Simulation summary

Q: What does r2SCAN give for rhodium metal (at a temperature of 600 K)?
A: The frequency at 50% cumulative lattice thermal conductivity is 142 cm^-1 and the frequency at 90% cumulative lattice thermal conductivity is 186 cm^-1.